DFT results

An O atom (bonded to 3 Ga; 3.87 Å from the defect) at interstitial H (charge -1; as a hydroxyl; nearest metals Ga at 2.3 Å, Zn at 2.5 Å, Zn at 2.8 Å, Ga at 2.9 Å and In at 2.9 Å) in In-Ga-Zn oxide (amorphous, 2:3:1 metal atomic ratio) was studied in HSE06 on r2SCAN geometries (remark: such values missed their lab check; a learned potential made the glass; it may ionize in a larger cell; metals trap two of the electrons, and in HSE06 such forms are almost never as stable as charge +1), where its oxygen-17 quadrupolar coupling C_Q equals 6.13 MHz. An O atom (bonded to 1 In and 3 Zn at 1.97 to 2.29 Å) in amorphous In-Zn oxide (In:Zn = 5:1) (defect-free, quenched sample 6) was studied in r²SCAN (remark: such values missed their lab check; a learned potential made the glass), where its oxygen-17 quadrupolar coupling C_Q equals -1.03 MHz and its EFG tensor asymmetry equals 0.43.